DFT results

With SevenNet-0 (machine-learned potential), we obtain for Sr2ZrPbO6 (space group P4mm) a formation energy of -2.4 eV/atom.
With PBEsol, we obtain for Al2InGa3N3As3 (space group P31m) a formation energy of -0.3 eV/atom.
Calculations on LuTaO4 (space group P-4m2) with SevenNet-l3i5 (machine-learned potential) yield a formation energy of -3.1 eV/atom.
With PBE, we obtain for tetragonal InTe (space group I4/mcm) (remark: doubtful: it includes the strain energy of another functional's geometry) a formation energy of -0.3 eV/atom. Experimentally, it has a formation enthalpy of -17.2 kcal/mol (298 K).